Simulation summary

| formula | symmetry | case | method | result |
|---|---|---|---|---|
| orthorhombic WZrSi2 (tungsten zirconium silicide) | Pmc2_1 | (010) facet, 10.0 Å film | SevenNet-0 (machine-learned potential) | surface energy 2.1 J/m² |
| WC-type NbN | P-6m2 | (11-20) surface, 5.9 Å film | DFT-PBE | density of states within about 0.2 eV of the Fermi level 0.602 states/eV per atom |